Simulation summary

Formula, Symmetry, Functional, Remark, Energy of mixing from HfSnPtS6 and HfSnPtSe6 in the P312 structure [meV/atom]
PtSnHfSeS5, P1, r2SCAN+rVV10, doubtful: the cell and its end members may not have kept one structure, -1.503